Formula & Space group & System & Theory & Result \\
\hline
rhombohedral Sb2Te3 & R-3m & F on Te's site, on the 3a site with 6 Sb neighbours at a mean 3.16 Å & DD-RSH-CAM & nearest-neighbor F-Sb distance (charge state +1) 2.23 Å; fluorine displacement from the lattice site in the +1 charge state 1.21 Å; nearest-neighbor F-Sb distance (charge state -1) 2.26 Å; fluorine displacement from the lattice site in the -1 charge state 1.31 Å \\
zinc-blende indium(III) antimonide & F-43m & interstitial F (F_i) & DD-RSH-CAM & nearest-neighbor F-Sb distance (charge state +1) 2.02 Å \\